Computed values

Pt3NiW2 [#59]; DFT-r2SCAN; mean atomic volume: 14.5 Å3/atom
MgCuTeSe3O10 [#1]; r2SCAN+U+rVV10; formation energy per atom: -1.20 eV/atom